Crystal & System & Method & Remark & Result \\
\hline
amorphous SiO2 with 4.1 OH per nm² & etch step (*O)3SiF + HCl(g) + H2O(g) → (*O)2SiClF + *OH + H2O(g) (HCl breaking the Si-O back bond, with H2O as the proton's relay), at the Si that starts bonded to F at 1.58, O at 1.60, O at 1.61 and O at 1.63 Å, whose 1.63 Å bond breaks, 1.45 nm² cell & HSE06-D3(BJ)//r2SCAN+rVV10 & one patch of a glass that a learned potential made; one site of one small amorphous model; the reference surface relaxed to a lower form; the surface is metastable, as it has a lower form & theoretical electronic band gap of the thin slab prior to the step, with surface states included 7.35 eV; vacuum-aligned HOMO level of the starting slab -9.27 eV; lowest unoccupied level of the slab relative to the vacuum level before reaction -1.92 eV; theoretical HOMO–LUMO gap of the thin slab after the step (including surface states, any gaseous product removed) 7.36 eV; vacuum-aligned highest occupied level of the product slab, free of gaseous products -9.41 eV; lowest unoccupied orbital energy ε_LUMO of the slab relative to E_vac (post-step, any volatile product removed) -2.05 eV \\
F/Si(100)-(2×1) with F-Si-Si-F dimers & etch step (*Si)2(*SiF)SiF + H2O(g) → (*Si)2SiF(OH) + *SiHF (H2O breaking the Si-Si dimer bond), lateral cell size: 1.18 nm² & HSE06-D3(BJ)//r2SCAN+rVV10 & its k-points omit Γ, so the gap may be too wide & theoretical electronic band gap of the thin slab prior to the step, with surface states included 1.88 eV; vacuum-aligned HOMO level of the starting slab -7.12 eV; lowest unoccupied level of the slab relative to the vacuum level before reaction -5.24 eV; theoretical HOMO–LUMO gap of the thin slab at the transition state, including surface states 1.84 eV; theoretical energy gap Eg of the thin slab with its surface states after reaction, before product desorption 1.92 eV \\